{"formula": "In6NPAs4", "sg": "Pm", "xc": "MACE-MPA-0 (machine-learned potential)", "elastic Debye temperature [K]": 233.3}
{"formula": "La4SnAsTe2", "sg": "P2/m", "xc": "PBEsol", "elastic Debye temperature [K]": 231.4}
{"formula": "BeZn3S3Se", "sg": "Cm", "xc": "r²SCAN", "elastic Debye temperature [K]": 381.6}
{"formula": "Sr2MgAl3", "sg": "Cm", "xc": "r²SCAN", "elastic Debye temperature [K]": 341.6}
{"formula": "Li3CuCl4", "sg": "R3m", "xc": "PBEsol", "elastic Debye temperature [K]": 237.0}
{"formula": "YAgAl", "sg": "C2/m", "xc": "PET-OMat-S (machine-learned potential)", "elastic Debye temperature [K]": 282.0}
{"formula": "Pb4Sn2S3Se3", "sg": "Cm", "xc": "PBEsol", "elastic Debye temperature [K]": 217.5}
{"formula": "MgYAg2", "sg": "P4/mmm", "xc": "r²SCAN", "elastic Debye temperature [K]": 239.0}
{"formula": "Ca3BiClBr2", "sg": "P4/mmm", "xc": "PBEsol", "elastic Debye temperature [K]": 236.6}
{"formula": "Na4Co7O16", "sg": "P21", "xc": "r²SCAN", "elastic Debye temperature [K]": 451.9}
{"formula": "K2InGaSb2", "sg": "Cm", "xc": "r²SCAN", "elastic Debye temperature [K]": 155.9}
{"formula": "TiSeO", "sg": "P31", "xc": "PBEsol", "elastic Debye temperature [K]": 152.8}
{"formula": "MoRh2", "sg": "I4/mmm", "xc": "r²SCAN", "elastic Debye temperature [K]": 459.8}
{"formula": "SnC2Si13", "sg": "P-42m", "xc": "r²SCAN", "elastic Debye temperature [K]": 632.9}
{"formula": "KSbTe2", "sg": "R3m", "xc": "r²SCAN", "elastic Debye temperature [K]": 183.0}
{"formula": "RbTl2TaSe4", "sg": "I-42m", "xc": "r²SCAN", "elastic Debye temperature [K]": 100.8}
{"formula": "MgTiGa2", "sg": "P4/mmm", "xc": "HSE06", "elastic Debye temperature [K]": 463.4}
{"formula": "ThBi", "sg": "P63/mmc", "xc": "r²SCAN+SOC", "elastic Debye temperature [K]": 165.5}
{"formula": "MnZnF4", "sg": "P-1", "xc": "r²SCAN", "remark": "not the ground state", "elastic Debye temperature [K]": 374.4}
{"formula": "NaNbTe2", "sg": "P-6m2", "xc": "HISS+SOC", "elastic Debye temperature [K]": 240.7}
{"formula": "Hf4C3N", "sg": "Cmmm", "xc": "r²SCAN", "elastic Debye temperature [K]": 573.0}
{"formula": "In2CS", "sg": "P-4m2", "xc": "PBEsol", "elastic Debye temperature [K]": 314.4}
{"formula": "Li3NpO4", "sg": "Fmmm", "xc": "PBEsol", "elastic Debye temperature [K]": 445.3}
{"formula": "GdLa3O", "sg": "P4/mmm", "xc": "PBEsol", "elastic Debye temperature [K]": 232.8}
{"formula": "RbMgIrCl6", "sg": "P312", "xc": "PBEsol", "elastic Debye temperature [K]": 178.7}
{"formula": "aluminum niobate", "sg": "Cmcm", "xc": "r²SCAN", "elastic Debye temperature [K]": 505.9}
{"formula": "Lu6O6SeS2", "sg": "P-31m", "xc": "r²SCAN", "elastic Debye temperature [K]": 378.4}
{"formula": "CsAgSe", "sg": "Cmcm", "xc": "PBEsol", "elastic Debye temperature [K]": 111.7}
{"formula": "SrFe2O6", "sg": "P63/mcm", "xc": "r²SCAN", "remark": "not the ground state", "elastic Debye temperature [K]": 477.4}
{"formula": "B4PAsSb2", "sg": "Amm2", "case": "at 1 GPa", "xc": "PBEsol", "elastic Debye temperature [K]": 589.8}
{"formula": "FePdSe4", "sg": "P21/c", "xc": "r²SCAN", "elastic Debye temperature [K]": 323.6}
{"formula": "Y5Ti3N8", "sg": "I4/mmm", "case": "C2/m order with 58% unlike pairs", "xc": "SevenNet-0 (machine-learned potential)", "elastic Debye temperature [K]": 579.4}